DFT results

formula; case; theory; remark; result
reaction Ru(Me-amd)2(CO)2* → Ru(CH3NC(CH3)NCH2)(Me-amd)(CO)2* + H* on Ru(0001) precovered with 15.7 Zn per nm²; 1.59 nm² cell, Me-amd: N,N'-dimethylacetamidinate; harmonic transition-state theory on optB88-vdW//rev-vdW-DF2; "the same calculation in rev-vdW-DF2 missed its lab check on clean surfaces' barriers; may be too fast, as any rise to the separated fragments isn't counted"; "200 °C forward rate constant, log10(k/s⁻¹) -0.4; 300 °C forward rate constant, log10(k/s⁻¹) 1.8; 400 °C forward rate constant, log10(k/s⁻¹) 3.4; log10 of the fraction of gas-phase collisions with the surface that lead to reaction at 300 °C -10.5"
reaction Ir(acac)(CO)2* → Ir(acac)(CO)* + CO* on Ir(211) precovered with 1.6 acac per nm²; 1.82 nm² cell, acac: acetylacetonate; harmonic transition-state theory on optB88-vdW//rev-vdW-DF2; "the same calculation in rev-vdW-DF2 missed its lab check on clean surfaces' barriers; the layer rearranges into a higher form than its reference, and a lower one may exist; the layer has a lower arrangement that the search missed; the search may have missed a lower arrangement of the layer; may be too fast, as any rise to the separated fragments isn't counted"; "200 °C forward rate constant, log10(k/s⁻¹) 12.9; 300 °C forward rate constant, log10(k/s⁻¹) 12.9; 400 °C forward rate constant, log10(k/s⁻¹) 12.9"
CHCHCCHCHCO* → CHCHCCHCH* + CO* on Rh(100); -; harmonic transition-state theory on RPBE//rev-vdW-DF2; -; "200 °C forward rate constant, log10(k/s⁻¹) 10.9; 300 °C forward rate constant, log10(k/s⁻¹) 11.4; 400 °C forward rate constant, log10(k/s⁻¹) 11.8; base-10 logarithm of the per-site reverse rate constant in s⁻¹ at 300 °C and unit coverages 2.5"
CH2C* → CHC* + H* on D0₂₃-ZrAl3(110), Al-terminated; -; harmonic transition-state theory on optB88-vdW//rev-vdW-DF2; the same calculation in rev-vdW-DF2 missed its lab check on barriers; "200 °C forward rate constant, log10(k/s⁻¹) 1.8; 300 °C forward rate constant, log10(k/s⁻¹) 3.8; 400 °C forward rate constant, log10(k/s⁻¹) 5.3; base-10 logarithm of the per-site reverse rate constant in s⁻¹ at 300 °C and unit coverages 7.6"
the reaction C2H2* → CHC* + H* on Al-terminated Ni2Al3(10-11); -; harmonic transition-state theory on rev-vdW-DF2; this method missed its lab check on barriers; "200 °C forward rate constant, log10(k/s⁻¹) -2.4; 300 °C forward rate constant, log10(k/s⁻¹) 0.4; 400 °C forward rate constant, log10(k/s⁻¹) 2.4; base-10 logarithm of the per-site reverse rate constant in s⁻¹ at 300 °C and unit coverages 4.8; log10 of the fraction of gas-phase collisions with the surface that lead to reaction at 300 °C 0.0"
loss of one F atom from adsorbed SiHF3 to the Co/Si-terminated CoSi2(110) surface, leaving SiHF2* and F*; -; harmonic transition-state theory on optB88-vdW//rev-vdW-DF2; "the same calculation in rev-vdW-DF2 missed its lab check on barriers; it probably has a faster way to split"; "200 °C forward rate constant, log10(k/s⁻¹) 1.3; 300 °C forward rate constant, log10(k/s⁻¹) 3.1; 400 °C forward rate constant, log10(k/s⁻¹) 4.3; base-10 logarithm of the per-site reverse rate constant in s⁻¹ at 300 °C and unit coverages 1.4; log10 of the fraction of gas-phase collisions with the surface that lead to reaction at 300 °C -9.8"
the reaction W(cyclo[CCHCHCHCHCH])(C6H6)* → W(C6H6)* + cyclo[CCHCHCHCHCH]* on W(110); -; harmonic transition-state theory on rev-vdW-DF2; "this method missed its lab check on barriers; an adsorbate's ring lies on the surface, and has nearly left its metal"; "200 °C forward rate constant, log10(k/s⁻¹) 2.4; 300 °C forward rate constant, log10(k/s⁻¹) 4.4; 400 °C forward rate constant, log10(k/s⁻¹) 5.8; base-10 logarithm of the per-site reverse rate constant in s⁻¹ at 300 °C and unit coverages 6.3"
reaction MoH2Cp2* + H* → MoHCp2* + H2* on Mo(321) precovered with 10.8 H per nm²; periodic surface cell of 1.67 square nanometres; harmonic transition-state theory on optB88-vdW//rev-vdW-DF2; "the same calculation in rev-vdW-DF2 missed its lab check on clean surfaces' barriers; an adsorbate's ring lies on the surface, and has nearly left its metal; the barrier may be too high, as the path starts above the reactants' lowest state; may be too fast, as any rise to the separated fragments isn't counted"; "log10 k_fwd (s⁻¹ per site, unit coverages) at 200 °C -8.9; log10 k_fwd (s⁻¹ per site, unit coverages) at 300 °C -5.1; log10 k_fwd (s⁻¹ per site, unit coverages) at 400 °C -2.3"
dissociation of adsorbed ScI3 into adsorbed ScI2 and I on CH3-precovered Al/Sc-terminated Al3Sc(111) (8.6 CH3/nm²); periodic surface cell of 1.16 square nanometres; harmonic transition-state theory on rev-vdW-DF2; "this method missed its lab check on clean surfaces' barriers; may be too fast, as any rise to the separated fragments isn't counted"; "200 °C forward rate constant, log10(k/s⁻¹) -5.2; 300 °C forward rate constant, log10(k/s⁻¹) -2.1; 400 °C forward rate constant, log10(k/s⁻¹) 0.0; log₁₀ of the reaction probability per gas-surface collision at 300 °C, without blocking by the layer -7.2"
reaction SiHCl3* → SiHCl2* + Cl* on Ni/Si-terminated NiSi(111) with 1.9 dmap (1-dimethylamino-2-propoxide) per nm² preadsorbed; 1.54 nm² cell, dmap: 1-dimethylamino-2-propoxide; harmonic transition-state theory on RPBE//rev-vdW-DF2; "the layer has a lower arrangement that the search missed; the saddle is mainly another motion than the bond's breaking; the reactant is unbound in this method, so this means little"; "200 °C forward rate constant, log10(k/s⁻¹) 0.3; 300 °C forward rate constant, log10(k/s⁻¹) 2.2; 400 °C forward rate constant, log10(k/s⁻¹) 3.6"
loss of the cyclic C(CHCH3)CHCHCHCH ligand from adsorbed Co(cyclo-C(CHCH3)CHCHCHCH) to the Co(0001) surface, leaving Co*; -; harmonic transition-state theory on rev-vdW-DF2; "this method missed its lab check on barriers; an adsorbate's ring lies on the surface, and has nearly left its metal"; "200 °C forward rate constant, log10(k/s⁻¹) 10.2; 300 °C forward rate constant, log10(k/s⁻¹) 10.6; 400 °C forward rate constant, log10(k/s⁻¹) 10.9"
reaction Ti(CH3)2Cp2* → Ti(CH3)2(Cp)* + (Cp)* on Si-terminated C54-TiSi2(111) precovered with 13.2 H per nm²; periodic surface cell of 1.82 square nanometres; harmonic transition-state theory on optB88-vdW//rev-vdW-DF2; "the same calculation in rev-vdW-DF2 missed its lab check on clean surfaces' barriers; the surface itself rearranges; the layer rearranges into a lower form than its reference; the layer has a lower arrangement that the search missed; counts from the reactant's rearranged layer; the top may be too high, as its layer is in a higher form than the reactant's; the search may have missed a lower arrangement of the layer; may include a further rebuilding of the surface; a lower path may have been missed; may be too fast, as any rise to the separated fragments isn't counted"; "200 °C forward rate constant, log10(k/s⁻¹) -7.3; 300 °C forward rate constant, log10(k/s⁻¹) -3.8; 400 °C forward rate constant, log10(k/s⁻¹) -1.4"
reaction Al(CH3CH(CH2)CH3)(iPr-amd)* → Al(CH3CH(CH2)CH3)* + iPr-amd* on Al/Cu-terminated θ-CuAl2(101); iPr-amd: N,N'-diisopropylacetamidinate; harmonic transition-state theory on rev-vdW-DF2; "this method missed its lab check on barriers; the barrier may be too low, as DFT didn't follow the whole path"; "200 °C forward rate constant, log10(k/s⁻¹) 0.6; 300 °C forward rate constant, log10(k/s⁻¹) 2.8; 400 °C forward rate constant, log10(k/s⁻¹) 4.3; base-10 logarithm of the per-site reverse rate constant in s⁻¹ at 300 °C and unit coverages 5.2"
*Al(CH2CHCH2)(C2H5) → *Al(C2H5) + *CH2CHCH2 on the Al-terminated (100) facet of NiAl; -; harmonic transition-state theory on RPBE//rev-vdW-DF2; -; "200 °C forward rate constant, log10(k/s⁻¹) 11.5; 300 °C forward rate constant, log10(k/s⁻¹) 11.7; 400 °C forward rate constant, log10(k/s⁻¹) 11.8; base-10 logarithm of the per-site reverse rate constant in s⁻¹ at 300 °C and unit coverages 3.6"
reaction SiH2Cl2* → SiH2Cl* + Cl* on Ni-terminated δ-Ni2Si(100) (axes b < a < c) precovered with 2.9 PF3 per nm²; periodic surface cell of 1.05 square nanometres; harmonic transition-state theory on rev-vdW-DF2; "this method missed its lab check on clean surfaces' barriers; the layer rearranges into a higher form than its reference, and a lower one may exist; it may split as it lands; the barrier may be too low, as DFT didn't follow the whole path"; "200 °C forward rate constant, log10(k/s⁻¹) 6.9; 300 °C forward rate constant, log10(k/s⁻¹) 7.9; 400 °C forward rate constant, log10(k/s⁻¹) 8.7"
splitting of adsorbed Al(CH3)2Cl into adsorbed Al(CH3)2 and one chlorine adatom on Al-terminated Al3Ti(110) with aluminum predeposited at an areal density of 17.1 atoms/nm²; periodic surface cell of 1.4 square nanometres; harmonic transition-state theory on optB88-vdW//rev-vdW-DF2; "the same calculation in rev-vdW-DF2 missed its lab check on clean surfaces' barriers; may be too fast, as any rise to the separated fragments isn't counted"; "200 °C forward rate constant, log10(k/s⁻¹) 8.9; 300 °C forward rate constant, log10(k/s⁻¹) 9.6; 400 °C forward rate constant, log10(k/s⁻¹) 10.2; log10 of the fraction of gas-phase collisions with the surface that lead to reaction at 300 °C 0.0"